Simulation summary

According to hybrid DFT (HSE06), Pb6Se5S (P-62m, #189) has a mixing enthalpy with respect to P63/mmc PbS and P63/mmc PbSe of 3.029 meV atom⁻¹.